DFT results

tetragonal Si₃C in P4̄m2, No. 115, +1.6% equibiaxial strain in (001) by HSE06 → mean density of states in a window of roughly ±0.2 eV centred on EF 0.044 states/eV per atom